Calculated properties

| Compound | System | Theory | Remark | Thermochemical threshold energy at 0 K [eV] |
|---|---|---|---|---|
| gas-phase ion-pair formation e⁻ + SiF2(NMe2) → SiF2⁻ + NMe2⁺ (rearranged) + e⁻ | - | ωB97M-V//ωB97X-D3(BJ) | not checked against measurements | 7.41 |
| reaction BH₂(NiPr₂)(g) + e⁻ → BH₂⁻(g) + NiPr₂(g) | - | PBE0-D3(BJ)//ωB97X-D3(BJ) | not checked against measurements; a ground state's spin is unsure | 5.03 |
| the gas-phase ion-pair formation e⁻ + AlMe2(hmds) → AlMe2⁺ + hmds⁻ + e⁻ | hmds: bis(trimethylsilyl)amido | ωB97M-V//ωB97X-D3(BJ) | not checked against measurements | 8.36 |
| gas-phase dissociative ionization e⁻ + V(SiMe3)Cl3 → V(SiMe3)Cl2⁺ (rearranged) + Cl + 2 e⁻ | - | B2GP-PLYP-D3(BJ)//ωB97X-D3(BJ) | not checked against measurements; spin-contaminated | 9.84 |
| the gas-phase ion-pair formation e⁻ + ZrCl(NMe2)2 → ZrCl(NMe2)⁻ + NMe2⁺ (rearranged) + e⁻ | - | ωB97M-V//ωB97X-D3(BJ) | not checked against measurements | 8.86 |
| the gas-phase dissociative ionization e⁻ + SbMe2(OiPr) → SbMe(OiPr) + CH3⁺ + 2 e⁻ | - | B2GP-PLYP-D3(BJ)//ωB97X-D3(BJ) | not checked against measurements | 12.22 |
| gas-phase dissociative electron attachment e⁻ + Hf(NMe2)3(OSiH3) → Hf(NMe2)3⁻ + SiH3O | - | B2GP-PLYP-D3(BJ)//ωB97X-D3(BJ) | not checked against measurements | 6.11 |
| gas-phase ion-pair formation e⁻ + SbCl3(NMe3) → SbCl2(NMe3)⁺ + Cl⁻ + e⁻ | - | ωB97M-V//ωB97X-D3(BJ) | not checked against measurements | 5.91 |
| gas-phase dissociative electron attachment e⁻ + CoH(iPr-amd) → Co(iPr-amd)⁻ + H | iPr-amd: N,N'-diisopropylacetamidinato | ωB97M-V//ωB97X-D3(BJ) | not checked against measurements; a ground state's spin is unsure | 2.69 |
| the gas-phase dissociative electron attachment e⁻ + Ge(MeCp)2 → Ge(MeCp) + MeCp⁻ | - | ωB97M-V//ωB97X-D3(BJ) | not checked against measurements | 1.10 |
| gas-phase dissociative electron attachment e⁻ + InMe2(iPr-amd) → InMe2 + iPr-amd⁻ | iPr-amd: N,N'-diisopropylacetamidinato | B2GP-PLYP-D3(BJ)//ωB97X-D3(BJ) | not checked against measurements | 1.94 |
| electron-induced dipolar dissociation of gaseous OsO₃F₂ into O⁻ and OsO₂F₂⁺ | - | CCSD(T)//ωB97X-D3(BJ) | not checked against measurements; some of this molecule's thresholds have a large triples correction | 12.70 |
| gas-phase dissociative electron attachment e⁻ + AlMe2(NHtBu) → AlMe2⁻ + NHtBu | - | CCSD(T)//ωB97X-D3(BJ) | not checked against measurements | 3.46 |
| gas-phase dissociative ionization e⁻ + Cr(CO)5(CNMe) → Cr(CO)5⁺ + CNMe + 2 e⁻ | CNMe: methyl isocyanide | r2SCAN-D4//ωB97X-D3(BJ) | the double hybrid and the other functionals disagree; a ground state's spin is unsure | 10.44 |
| gas-phase ion-pair formation e⁻ + Hdmap → CH3CH(CH2)OH⁻ + NMe2⁺ (rearranged) + e⁻ | parent molecule: 1-dimethylamino-2-propanol | r2SCAN-D4//ωB97X-D3(BJ) | not checked against measurements | 8.57 |
| gas-phase DI process e⁻ + AsH₂(NiPr₂) → 2e⁻ + AsH₂⁺ + NiPr₂ | - | r2SCAN-D4//ωB97X-D3(BJ) | not checked against measurements | 11.57 |
| the gas-phase dissociative ionization e⁻ + MnCp(CO)2(CNMe) → MnCp(CO)(CNMe) + CO⁺ + 2 e⁻ | CNMe: methyl isocyanide | ωB97M-V//ωB97X-D3(BJ) | the double hybrid and the other functionals disagree; a ground state's spin is unsure | 15.90 |
| polar dissociation of an isolated ZrCl₃(NiPr₂) molecule by electron impact to isomerized ZrCl₂(NiPr₂)⁺ and Cl⁻ | - | r2SCAN-D4//ωB97X-D3(BJ) | not checked against measurements | 7.78 |
| gas-phase dissociative ionization e⁻ + Pd(OH)(dmap) → Pd(dmap) + OH⁺ + 2 e⁻ | dmap: 1-dimethylamino-2-propoxo | PBE0-D3(BJ)//ωB97X-D3(BJ) | not checked against measurements | 15.81 |
| the gas-phase ion-pair formation e⁻ + SiF3(iPr-amd) → SiF2(iPr-amd)⁺ + F⁻ + e⁻ | iPr-amd: N,N'-diisopropylacetamidinato | PBE0-D3(BJ)//ωB97X-D3(BJ) | not checked against measurements | 8.04 |
| gas-phase dissociative ionization e⁻ + LaPhCl2 → LaPhCl⁺ + Cl + 2 e⁻ | - | PBE0-D3(BJ)//ωB97X-D3(BJ) | not checked against measurements | 10.53 |
| gas-phase dissociative electron attachment e⁻ + VCl3(NHMe) → VCl2(NHMe)⁻ + Cl | - | CCSD(T)//ωB97X-D3(BJ) | not checked against measurements; some of this molecule's thresholds have a large triples correction | 1.80 |
| gas-phase dissociative electron attachment e⁻ + Pt(MeCp)Me2(NH2) → Pt(MeCp)Me2 + NH2⁻ | - | B2GP-PLYP-D3(BJ)//ωB97X-D3(BJ) | not checked against measurements | 1.55 |
| gas-phase dissociative electron attachment e⁻ + YCp2H → YCpH + Cp⁻ | - | B2GP-PLYP-D3(BJ)//ωB97X-D3(BJ) | not checked against measurements | 2.94 |
| gas-phase dissociative ionization e⁻ + SiEt(OMe)3 → Si(OMe)3⁺ + C2H5 + 2 e⁻ | - | CCSD(T)//ωB97X-D3(BJ) | not checked against measurements | 10.02 |
| the gas-phase dissociative electron attachment e⁻ + AsMe2(NEt2) → AsMe2 + NEt2⁻ | - | PBE0-D3(BJ)//ωB97X-D3(BJ) | not checked against measurements | 1.67 |
| gas-phase ion-pair formation e⁻ + Co(EtCp)(OH) → Co(OH)⁺ + EtCp⁻ + e⁻ | - | B2GP-PLYP-D3(BJ)//ωB97X-D3(BJ) | not checked against measurements | 9.75 |
| gas-phase dissociative ionization e⁻ + Pt(MeCp)Me2(NH2) → Pt(MeCp)Me(NH2) + CH3⁺ + 2 e⁻ | - | PBE0-D3(BJ)//ωB97X-D3(BJ) | not checked against measurements | 11.82 |
| gas-phase dissociative ionization e⁻ + Ge(NHMe)(NEtMe) → Ge(NHMe) + NEtMe⁺ (rearranged) + 2 e⁻ | - | CCSD(T)//ωB97X-D3(BJ) | not checked against measurements | 8.34 |
| gas-phase dissociative electron attachment e⁻ + HNsBu2 → CH3CH2CH(CH3)NH + CH3CHCH2CH3⁻ | parent molecule: di-sec-butylamine | CCSD(T)//ωB97X-D3(BJ) | not checked against measurements | 3.60 |
| the gas-phase dissociative electron attachment e⁻ + Y(NEtMe)2(OH) → Y(NEtMe)2⁻ + OH | - | r2SCAN-D4//ωB97X-D3(BJ) | not checked against measurements | 4.69 |
| the gas-phase dissociative electron attachment e⁻ + AsMe2(NEtMe) → AsMe(NEtMe) + CH3⁻ | - | CCSD(T)//ωB97X-D3(BJ) | not checked against measurements | 2.56 |